Simulation summary

At the rev-vdW-DF2 level, the band of the antisymmetric N-C stretch of CH3 bonded to N (mixed with the rock of CH3 bonded to N; the higher in wavenumber of 2 such; one mode per cell) at the reacting site after the step O-SiMe3* + ZrCp(NMe2)3 → O-Zr(C5H5)(NMe2)2* + SiMe3(NMe2) (earlier: SiMe3(NMe2) binds at O-H and loses NMe2 as HNMe2) on α-cristobalite SiO2(101) slab bearing 4.9 single silanols (≡Si-OH) per square nanometer of surface (slab model with a cell area of 1.6 nm²) (remark: not checked against measurements; the product may have lower forms) shows an infrared intensity (per cell, field normal to the surface) of 10 km/mol.
According to rev-vdW-DF2, the band of the bend of NH bonded to two Si (the 3rd highest in wavenumber of 3 such; one mode per cell) at the reacting site after the step N-H* + HfI4 → N-HfI3* + HI on β-Si3N4(0001) with surface densities of 6.0 nm⁻² for NH2 and 6.0 nm⁻² for NH (slab model with a cell area of 1.5 nm²) (remark: not checked against measurements; the product may have lower forms) has an infrared intensity (per cell, field normal to the surface) of 5.3 km/mol.
At the r2SCAN+rVV10 level, the band of the bend of SiH bonded to Ge and two Si (2 modes per cell) beside the reacting site before the step AsH3(g) → AsH2* + H* (at two bonded surface atoms (bare Ge and bare Ge)) on otherwise H-covered Si(110) (1.3 nm² cell) (remark: not checked against measurements) shows an infrared intensity (per cell, field normal to the surface) of 1.8 km/mol.
At the r2SCAN+rVV10 level, the band of the antisymmetric N-C stretch of CH3 bonded to N (mixed with the rock of CH3 bonded to N; the lower in wavenumber of 2 such; 2 modes per cell) at the reacting site after the step Ti(NMe2)4 → Ti(NMe2)3* + NMe2* on p(2×2)-O on Ru(0001) at a quarter monolayer in hcp hollows (slab model with a cell area of 1.0 nm²) (remark: not checked against measurements; the product may have lower forms) shows an infrared intensity (per cell, field normal to the surface) of 0.1 km/mol.
At the PBEsol level, the band of the antisymmetric W-F stretch of F bonded to W (mixed with the Ga-O stretch of OH bonded to Ga and In; 2 modes per cell) at the reacting site after the step O-H* + O-WF5* → (O)2WF4* + HF (earlier: WF6 binds at O-H and loses F as HF) on a-InGaZnO4 (6.9 OH/nm²) (slab model with a cell area of 1.2 nm²) (remark: not checked against measurements; one small patch, and a learned potential made the glass; the product may have lower forms; rough, from few k-points) shows an infrared intensity (per cell, summed over both in-plane directions) of 440 km/mol.
According to PBEsol, the band of the C-H stretch of CH bonded to two C and Cu (4 modes per cell) at the reacting site after the step RuCp2 → Ru(C5H5)* + C5H5* on bare Cu(111) (0.9 nm² cell) (remark: not checked against measurements; the product may have lower forms) has an infrared intensity (per cell, field normal to the surface) of 0.2 km/mol.
At the rev-vdW-DF2 level, the band of the antisymmetric C-H stretch of CH3 bonded to O (4 modes per cell) at the reacting site after the step O-H* + SiPh(OMe)3 → O-SiPh(OMe)2* + MeOH on hydroxylated α-Al2O3(0001) surface with 15.3 bridging OH groups per nm² (slab model with a cell area of 1.4 nm²) (remark: not checked against measurements; the product may have lower forms) shows an infrared intensity (per cell, field normal to the surface) of 14 km/mol.
According to PBEsol, the band of the rock of CH3 bonded to N (mixed with the antisymmetric N-C stretch of CH3 bonded to N; the 2nd highest in wavenumber of 3 such; 6 modes per cell) at the reacting site after the step Ti(NMe2)4 → Ti(NMe2)3* + NMe2* on bare Ir(111) (1.0 nm² cell) (remark: not checked against measurements; the product may have lower forms) has an infrared intensity (per cell, field normal to the surface) of 1.0 km/mol.
At the rev-vdW-DF2 level, the band of the O-H stretch of OH bonded to two Hf (4 modes per cell) on hydroxylated monoclinic HfO2(001), with 7.6 bridging OH per nm² (1.1 nm² cell) (remark: not checked against measurements) shows an infrared intensity (per cell, field normal to the surface) of 43 km/mol.
According to r2SCAN+rVV10, the band of the skeletal bend at CH bonded to two C and Ru (the lower in wavenumber of 2 such; 2 modes per cell) at the reacting site after the step RuCp2 → Ru(C5H5)* + C5H5* on bare molybdenum (110) substrate (slab model with a cell area of 1.1 nm²) (remark: not checked against measurements; the product may have lower forms) has an infrared intensity (per cell, field normal to the surface) of 0.0 km/mol.